DFT results

1. TiAl₃(112) [I4/mmm] covered by TmAu(110) [Pm3̄m]: r2SCAN+rVV10 ideal work of separation 2.51 J m⁻², minimum atom–atom distance between film and substrate 2.61 Å, work function difference (film minus the substrate) -0.73 eV
2. AlN(0001)–Pt₅Ga₃ interface: r2SCAN interface energy 1.57 J m⁻²
3. CdTe₀.₂₅S₀.₇₅/In₀.₉₃₇₅Al₀.₀₆₂₅As₀.₆₈₇₅P₀.₃₁₂₅ interface on GaSb(110): HSE06 + SOC valence-band edge of the first layer above that of the second layer -0.599 eV, computed E_g(first layer) 1.353 eV, computed E_g(second layer) 0.488 eV
4. Sb₂Se₃(100) [Pnma] covered by ZrTe₃(001) [P2₁/m]: r2SCAN+rVV10 (remark: this method failed a lab check: work of separation) ideal work of separation 0.27 J m⁻²